Computed values

When EtOH adsorbed on bare IrO2(110) (coverage 0.83 per nm², intact) is calculated with rev-vdW-DF2 (remark: the thin slab distorts; at best metastable, as a reacted form is lower in r2SCAN+rVV10), the shortest bond length between an O atom of the adsorbate and an Ir atom of the surface is 2.09 angstrom. We ran rev-vdW-DF2 on HCOO adsorbed on the Ir (100) facet and found that its closest O(ads)–Ir(surf) contact is 2.08 angstrom, its internal O-C bond length of the adsorbate is 1.27 angstrom and its internal C-H bond length of the adsorbate is 1.10 angstrom.